Computed values

With DFT (LDA), we obtain for strontium- and tin-codoped wurtzite AlN, with 8.33% and 8.33% of cation sites occupied, respectively (no applied stress, one SQS realization with cell contents Al40Sr4Sn4N48, uniformly poled (one domain)) (remark: not checked against measurements) a stiffness tensor element c11 of 317 GPa, a stiffness tensor element c12 of 131 GPa, a stiffness tensor element c13 of 111 GPa, a stiffness tensor element c33 of 307 GPa and a stiffness tensor element c44 of 90 GPa.
With r2SCAN+rVV10, we obtain for wurtzite AlN with 8.33% In on the cation sublattice (single-domain (0001) epitaxial film, -1% biaxial strain, alloy modeled by one Al44In4N48 SQS) (remark: not checked against measurements) a stiffness tensor element c11 of 404 GPa, a stiffness tensor element c12 of 152 GPa, a stiffness tensor element c13 of 109 GPa, a stiffness tensor element c33 of 400 GPa and a stiffness tensor element c44 of 109 GPa.
With DFT-HSE06, we obtain for polar orthorhombic (Pca21) ZrO2 with S on 3.12% of the anion sites (fully relaxed Zr32O62S2 supercell, single-domain, x_1 along the long axis and x_3 along P, with P referenced to fluorite) (remark: not checked against measurements) a stiffness tensor element c11 of 347 GPa, a stiffness tensor element c22 of 366 GPa, a stiffness tensor element c33 of 353 GPa, a stiffness tensor element c23 of 123 GPa, a stiffness tensor element c13 of 96 GPa and a stiffness tensor element c12 of 140 GPa.
With r2SCAN+rVV10, we obtain for wurtzite GaN with Sc on 29.2% of the cation sites (stress-free, one quasi-random Ga34Sc14N48 cell, single domain) (remark: not checked against measurements) a stiffness tensor element c11 of 294 GPa, a stiffness tensor element c12 of 142 GPa, a stiffness tensor element c13 of 123 GPa, a stiffness tensor element c33 of 257 GPa and a stiffness tensor element c44 of 79 GPa.
Calculations on polar orthorhombic (Pca2_1) ZrO2, Gd on 6.25% of cation sites, Ti on 3.12% of cation sites, compensating O vacancies on 1.56% of O sites (zero stress, single Zr29Gd2TiO63 SQS, single domain, axis 1 ∥ long axis, axis 3 ∥ P (fluorite reference)) with DFT (LDA) (remark: not checked against measurements) yield a stiffness tensor element c11 of 373 GPa, a stiffness tensor element c22 of 383 GPa, a stiffness tensor element c33 of 377 GPa, a stiffness tensor element c23 of 137 GPa, a stiffness tensor element c13 of 131 GPa and a stiffness tensor element c12 of 160 GPa.
Calculations on zinc- and tantalum-codoped wurtzite GaN, with 4.17% and 2.08% of cation sites occupied, respectively (no applied stress, one SQS realization with cell contents Ga45Zn2TaN48, uniformly poled (one domain)) with DFT-HSE06 (remark: not checked against measurements) yield a stiffness tensor element c11 of 355 GPa, a stiffness tensor element c12 of 133 GPa, a stiffness tensor element c13 of 99 GPa, a stiffness tensor element c33 of 381 GPa and a stiffness tensor element c44 of 96 GPa.
With DFT (LDA), we obtain for polar orthorhombic Hf0.5Zr0.5O2 (space group Pca2_1) with 12.5% of the cations replaced by La and 12.5% by Nb (zero stress, single Hf12Zr12La4Nb4O64 SQS, single domain, axis 1 ∥ long axis, axis 3 ∥ P (fluorite reference)) (remark: not checked against measurements; linear only in small strains) a stiffness tensor element c11 of 316 GPa, a stiffness tensor element c22 of 364 GPa, a stiffness tensor element c33 of 298 GPa, a stiffness tensor element c23 of 123 GPa, a stiffness tensor element c13 of 93 GPa and a stiffness tensor element c12 of 139 GPa.
With DFT-r2SCAN, we obtain for beryllium- and titanium-codoped wurtzite AlN, with 25% and 25% of cation sites occupied, respectively (no applied stress, one SQS realization with cell contents Al24Be12Ti12N48, uniformly poled (one domain)) (remark: not checked against measurements; linear only in small strains) a stiffness tensor element c11 of 316 GPa, a stiffness tensor element c12 of 137 GPa, a stiffness tensor element c13 of 116 GPa, a stiffness tensor element c33 of 192 GPa and a stiffness tensor element c44 of 113 GPa.
Calculations on the wurtzite polymorph of GaN (film orientation (0001), biaxial strain +1%, domain state: single) with DFT-PBEsol (remark: not checked against measurements) yield a stiffness tensor element c11 of 327 GPa, a stiffness tensor element c12 of 113 GPa, a stiffness tensor element c13 of 88 GPa, a stiffness tensor element c33 of 362 GPa and a stiffness tensor element c44 of 93 GPa.
Calculations on Al-doped polar orthorhombic ZrO2 (Pca2₁) with Al on 18.8% of cation sites and charge-compensating vacancies on 4.69% of O sites (zero stress, single Zr26Al6O61 SQS, single domain, axis 1 ∥ long axis, axis 3 ∥ P (fluorite reference)) with DFT (LDA) (remark: not checked against measurements; the polar phase is strongly distorted) yield a stiffness tensor element c11 of 280 GPa, a stiffness tensor element c22 of 363 GPa, a stiffness tensor element c33 of 368 GPa, a stiffness tensor element c23 of 145 GPa, a stiffness tensor element c13 of 97 GPa and a stiffness tensor element c12 of 151 GPa.
Calculations on polar orthorhombic (Pca21) ZrO2 with Gd on 12.5% of the cation sites and Nb on 12.5% of the cation sites (stress-free, one quasi-random Zr24Gd4Nb4O64 cell, single domain, axis 1 the long one and 3 along the polarization as counted from fluorite) with r2SCAN+rVV10 (remark: not checked against measurements) yield a stiffness tensor element c11 of 304 GPa, a stiffness tensor element c22 of 354 GPa, a stiffness tensor element c33 of 332 GPa, a stiffness tensor element c23 of 111 GPa, a stiffness tensor element c13 of 84 GPa and a stiffness tensor element c12 of 116 GPa.
Calculations on polar orthorhombic (Pca21) Hf0.5Zr0.5O2 with Ca on 3.12% of the cation sites and compensating vacancies on 1.56% of the O sites ((111) film at -2% biaxial strain, one quasi-random Zr16Hf15CaO63 cell, single domain, axis 1 the long one and 3 along the polarization as counted from fluorite) with DFT (LDA) (remark: not checked against measurements) yield a stiffness tensor element c11 of 433 GPa, a stiffness tensor element c22 of 404 GPa, a stiffness tensor element c33 of 383 GPa, a stiffness tensor element c23 of 141 GPa, a stiffness tensor element c13 of 155 GPa and a stiffness tensor element c12 of 190 GPa.
Calculations on Zr-doped wurtzite Al0.75Sc0.25N with Zr on 6.25% of cation sites and charge-compensating vacancies on 2.08% of cation sites (single-domain (0001) epitaxial film, -3% biaxial strain, alloy modeled by one Al32Sc12Zr3N48 SQS) with DFT (LDA) (remark: not checked against measurements) yield a stiffness tensor element c11 of 318 GPa, a stiffness tensor element c12 of 181 GPa, a stiffness tensor element c13 of 139 GPa, a stiffness tensor element c33 of 249 GPa and a stiffness tensor element c44 of 80 GPa.
Calculations on calcium- and silicon-codoped wurtzite GaN, with 16.7% and 16.7% of cation sites occupied, respectively (single-domain (0001) epitaxial film, -2% biaxial strain, alloy modeled by one Ga32Ca8Si8N48 SQS) with DFT (LDA) (remark: not checked against measurements) yield a stiffness tensor element c11 of 308 GPa, a stiffness tensor element c12 of 148 GPa, a stiffness tensor element c13 of 111 GPa, a stiffness tensor element c33 of 324 GPa and a stiffness tensor element c44 of 68 GPa.
Calculations on polar orthorhombic (Pca21) HfO2 with Ce on 6.25% of the cation sites (stress-free, one quasi-random Hf30Ce2O64 cell, single domain, axis 1 the long one and 3 along the polarization as counted from fluorite) with r2SCAN+rVV10 (remark: not checked against measurements) yield a stiffness tensor element c11 of 394 GPa, a stiffness tensor element c22 of 408 GPa, a stiffness tensor element c33 of 396 GPa, a stiffness tensor element c23 of 136 GPa, a stiffness tensor element c13 of 120 GPa and a stiffness tensor element c12 of 157 GPa.
Calculations on polar orthorhombic ZrO2 (space group Pca2_1) with 3.12% of the cations replaced by Lu and 3.12% by Nb (zero stress, single Zr30LuNbO64 SQS, single domain, axis 1 ∥ long axis, axis 3 ∥ P (fluorite reference)) with DFT (LDA) (remark: not checked against measurements) yield a stiffness tensor element c11 of 398 GPa, a stiffness tensor element c22 of 390 GPa, a stiffness tensor element c33 of 369 GPa, a stiffness tensor element c23 of 132 GPa, a stiffness tensor element c13 of 127 GPa and a stiffness tensor element c12 of 164 GPa.